{"formula": "orthorhombic Au2Co3Ru4", "sg": "Fmm2, orthorhombic", "xc": "TM", "remark": "not the ground state; doubtful: it includes the strain energy of another functional's geometry", "formation enthalpy [eV per atom]": 0.3}
{"formula": "monoclinic In6N2P3Sb", "sg": "Pm, monoclinic", "case": "neutral N vacancy (site 2 of 2), calculated in a cell of 24 atoms", "xc": "PBEsol", "density of electronic states g(E) within roughly 0.4 eV on either side of the Fermi level [states/eV per atom]": 0.186}
{"formula": "rhombohedral VScMg2O6", "sg": "R3, rhombohedral", "case": "neutral Mg vacancy (site 1 of 2), calculated in a cell of 40 atoms", "xc": "r²SCAN", "total spin moment per cell [μB]": 1.997, "maximum site-projected spin moment [μB]": 0.592}
{"formula": "monoclinic AuAsTe4", "sg": "C2/m, monoclinic", "xc": "r2SCAN+SOC", "density of electronic states g(E) within roughly 0.2 eV on either side of the Fermi level [states/eV per atom]": 0.477}
{"formula": "monoclinic RhCoMgCa2", "sg": "C2/c, monoclinic", "xc": "r²SCAN", "remark": "doubtful: the cell and its end members may not have kept one structure", "Ca2MgRh2–Ca2MgCo2 mixing energy (Immm endmembers as reference) [meV atom⁻¹]": -20.68}
{"formula": "antiperovskite ZnNi3C", "case": "Cu-for-Zn substitution, substitution level 1/8", "xc": "r2SCAN+SOC", "density of electronic states g(E) within roughly 0.4 eV on either side of the Fermi level [states/eV per atom]": 0.635}
{"formula": "(100)-oriented monoclinic Cd6S5Te surface", "sg": "C2, monoclinic", "case": "18.9 Å thick layer", "xc": "r²SCAN", "CBM depth below vacuum [eV]": 4.4}
{"formula": "SrHg3", "sg": "P63/mmc", "case": "Ba substituting for Sr, 1 in 6", "xc": "PET-MAD-S 1.6 (machine-learned potential)", "energy of substitution [eV]": -0.1}
{"formula": "YF3", "sg": "P-3c1", "case": "(0001) surface, 10.4 Å film", "xc": "HSE06", "ionisation energy [eV]": 10.3}
{"formula": "(11-20)-oriented rhombohedral Tl2YNaCl6 surface", "sg": "R-3, rhombohedral", "case": "11.3 Å thick layer", "xc": "r²SCAN", "CBM depth below vacuum [eV]": 3.0}
{"formula": "monoclinic Cu2CeK2S4", "sg": "C2/m, monoclinic", "xc": "PET-OMat-S (machine-learned potential)", "formation enthalpy [eV per atom]": -1.2}
{"formula": "Ag9Cu", "sg": "P4/mmm", "case": "(101) surface, 11.3 Å film", "xc": "r²SCAN", "γ_surf [J/m^2]": 1.1}
{"formula": "Hf2WSi2", "sg": "P4/mbm", "case": "(100) surface, 9.9 Å film", "xc": "PBEsol", "workfunction [eV]": 4.1}
{"formula": "(110)-oriented tetragonal In2ZnZr3 surface", "sg": "P4/mmm, tetragonal", "case": "8.7 Å thick layer", "xc": "LDA", "workfunction [eV]": 4.1}
{"formula": "α-Sn", "sg": "Fd-3m", "case": "(311) surface, 5.9 Å film, hydrogen-capped", "xc": "PBEsol+D3(BJ)", "calculated band-gap energy [eV]": 1.3, "lab value": "bulk Sn (α, Fd-3m): band gap 0.0 eV (0 K)"}
{"formula": "hexagonal BiAgBa", "sg": "P63/mmc, hexagonal", "case": "La-for-Ba substitution, substitution level 1/8", "xc": "WC", "calculated occupied-unoccupied gap [eV]": 0.000}
{"formula": "monoclinic AuPd9Mg4P4", "sg": "Cm, monoclinic", "case": "closely spaced impurity pair", "xc": "PET-MAD-S 1.6 (machine-learned potential)", "binding energy Eb of the defect pair (negative for attraction) [eV]": 0.682}
{"formula": "hexagonal In3Rh2Sc3", "sg": "P-62m, hexagonal", "case": "Al-for-In substitution, substitution level 1/9", "xc": "r2SCAN+SOC", "density of electronic states g(E) within roughly 0.4 eV on either side of the Fermi level [states/eV per atom]": 0.590}
{"formula": "cubic Sc3ZrN4", "sg": "Pm-3m, cubic", "case": "P-for-N substitution (next to 6 Sc), substitution level 1/16", "xc": "r²SCAN", "a-axis length [Å]": 4.577, "mean dopant-site bond length (CN = 6) [Å]": 2.427, "ΔV/V (per-atom volumes) [%]": 3.497}
{"formula": "Mg2ZrO4", "sg": "Fd-3m", "case": "neutral Mg-on-Zr antisite, 28-atom cell", "xc": "PBEsol", "total spin moment per cell [μB]": 2, "maximum site-projected spin moment [μB]": 0.342}
{"formula": "monoclinic Sn5CdO6", "sg": "Pm, monoclinic", "case": "two-dimensional crystal, 1-layer-thick film", "xc": "PBEsol+D3(BJ)", "remark": "doubtful", "ionisation energy [eV]": 4.7}
{"formula": "tetragonal Hf3Ge2", "sg": "P4/mbm, tetragonal", "xc": "HSE03", "density of electronic states g(E) within roughly 0.4 eV on either side of the Fermi level [states/eV per atom]": 0.545}
{"formula": "Pb3Sn2STe4", "sg": "R3m", "xc": "PBEsol", "elastic stiffness constant C33 [GPa]": 67.84, "elastic stiffness constant C44 [GPa]": 45.91, "Poisson's ratio νH in the Hill approximation": 0.256, "vL (polycrystal) [km s⁻¹]": 3.351, "polycrystalline transverse sound velocity [km s⁻¹]": 1.921, "θD^el [K]": 202.6}
{"formula": "rhombohedral MnRb4Br6", "sg": "R-3c, rhombohedral", "case": "neutral Br vacancy, supercell size: 44 atoms, reference: pure elements", "xc": "HSE06", "ΔEf [eV]": 4.0}